{"formula": "a-Al2O3 with a surface OH coverage of 7.2 per nm²", "case": "reaction O-H* + MoO2Cl2 → O-MoO2Cl* + HCl at a full inhibitor layer of butylamine (bound by BuNH2 + OH* → C4H10N* + H2O; 3.6 per nm²), 1.11 nm² periodic slab, gas held at 10 Pa", "xc": "transition-state theory on optB88-vdW//r²SCAN+rVV10", "remark": "not checked against measurements; an unconfirmed saddle; one patch of a glass that a learned potential made; the separated products may be too high; the slab has a lower form; with estimated vibrations", "lg(r_net / s⁻¹) per site, competing pathways excluded, T = 250 °C": 2.5, "lg(r_net / s⁻¹) per site, competing pathways excluded, T = 400 °C": 1.8, "lg(r_net / s⁻¹) per site, competing pathways excluded, T = 550 °C": 1.3}
{"formula": "amorphous Si3N4 with 4.3 NH2 and 4.3 NH per nm², carrying the product of Ru(dmbd)(CO)3 → Ru(dmbd)(CO)2* + CO", "case": "reaction Ru(dmbd)(CO)2* + H2 → Ru(dmbd)(CO)2(H2) (which leaves the surface), 1.16 nm² periodic slab, gas held at 10 Pa", "xc": "transition-state theory on HSE06-D3(BJ)//r²SCAN+rVV10", "remark": "not checked against measurements; its edge-sharing tetrahedra may be unusually reactive; one patch of a glass that a learned potential made; the slab has a lower form", "lg(r_net / s⁻¹) per site, competing pathways excluded, T = 150 °C": -7.6, "lg(r_net / s⁻¹) per site, competing pathways excluded, T = 250 °C": -5.2, "lg(r_net / s⁻¹) per site, competing pathways excluded, T = 350 °C": -3.5, "lg(r_net / s⁻¹) per site, competing pathways excluded, T = 450 °C": -2.3}
{"formula": "O-terminated TiN(111) with 1 ML O on the sites of the next N layer and H on 1/3 of the O atoms", "case": "reaction O-H* + SiMe3(NMe2) → O-SiMe3* + HNMe2 (SiMe3(NMe2) = (dimethylamino)trimethylsilane), 0.93 nm² periodic slab, gas held at 10 Pa", "xc": "transition-state theory on optB88-vdW//r²SCAN+rVV10", "remark": "r2SCAN+rVV10 missed its lab check on sticking probabilities; a higher saddle may lie on the way", "lg(r_net / s⁻¹) per site, competing pathways excluded, T = 150 °C": -8.7, "lg(r_net / s⁻¹) per site, competing pathways excluded, T = 250 °C": -7.0, "lg(r_net / s⁻¹) per site, competing pathways excluded, T = 350 °C": -6.6, "lg(r_net / s⁻¹) per site, competing pathways excluded, T = 450 °C": -6.2}
{"formula": "pristine Ru(0001)", "case": "reaction HfCl4 → HfCl3* + Cl* at a full inhibitor layer of acetic acid (bound by AcOH → C2H3O2* + ½ H2; 7.6 per nm²), less one molecule per cell,, 1.57 nm² periodic slab, gas held at 10 Pa", "xc": "transition-state theory on rev-vdW-DF2//r²SCAN+rVV10", "remark": "not checked against measurements; the inhibitors move aside, over an unknown barrier; the product can fall back, so it assumes a further step that takes 1 s; with estimated vibrations", "lg(r_net / s⁻¹) per site, competing pathways excluded, T = 150 °C": -1.5, "lg(r_net / s⁻¹) per site, competing pathways excluded, T = 250 °C": -1.5, "lg(r_net / s⁻¹) per site, competing pathways excluded, T = 350 °C": -3.0}
{"formula": "Cu2O(100) with 5.6 bridging OH per nm² (a model of copper's native oxide)", "case": "reaction C6H11O* + H2O → C6H12O + OH* at a full inhibitor layer of 3-hexyne (bound by hexyne + H* → C6H11*; 2.8 per nm²), 1.43 nm² cell, gas at 10 Pa", "xc": "transition-state theory on optB88-vdW//r²SCAN+rVV10", "remark": "r2SCAN+rVV10 missed its lab check on layers' densities and losses; the adsorbed and transition states count from slightly different forms of the surface; the reference surface relaxed to a lower form", "lg(r_net / s⁻¹) per site, competing pathways excluded, T = 150 °C": -4.6, "lg(r_net / s⁻¹) per site, competing pathways excluded, T = 250 °C": -3.6, "lg(r_net / s⁻¹) per site, competing pathways excluded, T = 350 °C": -3.0, "lg(r_net / s⁻¹) per site, competing pathways excluded, T = 450 °C": -2.5}
{"formula": "amorphous SiO2 with 4.1 OH per nm²", "case": "reaction O-H* + Hf(MeCp)2Me(OMe) → O-Hf(MeCp)2(OMe)* + CH4 (Hf(MeCp)2Me(OMe) = methoxo(methyl)bis(methylcyclopentadienyl)hafnium) at a full inhibitor layer of (dimethylamino)trimethylsilane (bound by SiMe3(NMe2) + H* → SiC3H9* + C2H7N; 2.8 per nm²), 1.45 nm² cell, gas at 10 Pa", "xc": "transition-state theory on optB88-vdW//r²SCAN+rVV10", "remark": "not checked against measurements; a structure isn't fully relaxed; from a constrained structure, not a true saddle; one patch of a glass that a learned potential made; the final products' energy is unknown; the slab has a lower form; with estimated vibrations", "lg(r_net / s⁻¹) per site, competing pathways excluded, T = 150 °C": -33.9, "lg(r_net / s⁻¹) per site, competing pathways excluded, T = 250 °C": -28.1, "lg(r_net / s⁻¹) per site, competing pathways excluded, T = 350 °C": -24.2}
{"formula": "amorphous HfO2 with 6.7 OH per nm²", "case": "reaction [C4H9N]H* + Hf(NMe2)4 → [C4H9N]Hf(NMe2)3* + HNMe2 (Hf(NMe2)4 = tetrakis(dimethylamido)hafnium) at a full inhibitor layer of butylamine (bound by BuNH2 + OH* → C4H10N* + H2O; 4.2 per nm²), 1.19 nm² cell, gas at 10 Pa", "xc": "transition-state theory on HSE06-D3(BJ)//r²SCAN+rVV10", "remark": "not checked against measurements; one patch of a glass that a learned potential made; with estimated vibrations", "lg(r_net / s⁻¹) per site, competing pathways excluded, T = 150 °C": -30.8, "lg(r_net / s⁻¹) per site, competing pathways excluded, T = 250 °C": -26.4, "lg(r_net / s⁻¹) per site, competing pathways excluded, T = 350 °C": -23.4}
{"formula": "pristine Cu(111)", "case": "reaction [C6H5S]* + HfCl4 → Cl* + [C6H5S]HfCl3 at a full inhibitor layer of benzenethiol (bound by PhSH → C6H5S* + ½ H2; 5.4 per nm²), less one molecule per cell,, 1.48 nm² periodic slab, gas held at 10 Pa", "xc": "transition-state theory on r²SCAN+rVV10", "remark": "not checked against measurements; from a constrained structure, not a true saddle; the products lie above the transition state; the top may be a constrained point on the way into the layer; with estimated vibrations", "lg(r_net / s⁻¹) per site, competing pathways excluded, T = 150 °C": -6.2, "lg(r_net / s⁻¹) per site, competing pathways excluded, T = 250 °C": -5.0, "lg(r_net / s⁻¹) per site, competing pathways excluded, T = 350 °C": -4.1}
{"formula": "pristine W(110)", "case": "reaction Mo(CO)6 → Mo(CO)5* + CO* at a full inhibitor layer of ethanethiol (bound by EtSH → C2H5S* + ½ H2; 6.1 per nm²), less one molecule per cell,, 1.48 nm² periodic slab, gas held at 10 Pa", "xc": "transition-state theory on r²SCAN+rVV10", "remark": "not checked against measurements; from a constrained structure, not a true saddle; other bonds change too; the inhibitors move aside, over an unknown barrier; the top may be a constrained point on the way into the layer; with estimated vibrations", "lg(r_net / s⁻¹) per site, competing pathways excluded, T = 150 °C": 1.3, "lg(r_net / s⁻¹) per site, competing pathways excluded, T = 250 °C": 1.0, "lg(r_net / s⁻¹) per site, competing pathways excluded, T = 350 °C": 0.8}
{"formula": "pristine Mo(110)", "case": "reaction Hf(NMe2)4 → Hf(NMe2)3* + NMe2* (Hf(NMe2)4 = tetrakis(dimethylamido)hafnium) at a full inhibitor layer of ethanol (bound by EtOH → C2H5O* + ½ H2; 5.9 per nm²), less one molecule per cell,, 1.54 nm² periodic slab, gas held at 10 Pa", "xc": "transition-state theory on rev-vdW-DF2//r²SCAN+rVV10", "remark": "not checked against measurements; a product has no bond to the surface, and might desorb; the inhibitors move aside, over an unknown barrier; the product can fall back, so it assumes a further step that takes 1 s; the reference layer relaxed to a lower form; with estimated vibrations", "lg(r_net / s⁻¹) per site, competing pathways excluded, T = 150 °C": -34.9, "lg(r_net / s⁻¹) per site, competing pathways excluded, T = 250 °C": -31.9, "lg(r_net / s⁻¹) per site, competing pathways excluded, T = 350 °C": -29.8}
{"formula": "a-InGaZnO4 with a surface OH coverage of 6.9 per nm²", "case": "reaction [C4H9S]* + HfCl4 → Cl* + [C4H9S]HfCl3 at a full inhibitor layer of butanethiol (bound by BuSH + OH* → C4H9S* + H2O; 5.2 per nm²), 1.16 nm² periodic slab, gas held at 10 Pa", "xc": "transition-state theory on optB88-vdW//r²SCAN+rVV10", "remark": "not checked against measurements; from a constrained structure, not a true saddle; in the adsorbed product the ligand only bridges to the surface; one patch of a glass that a learned potential made; the separated products may be too high; the slab has a lower form; with estimated vibrations", "lg(r_net / s⁻¹) per site, competing pathways excluded, T = 150 °C": 0.2, "lg(r_net / s⁻¹) per site, competing pathways excluded, T = 250 °C": 0.4, "lg(r_net / s⁻¹) per site, competing pathways excluded, T = 350 °C": 0.1}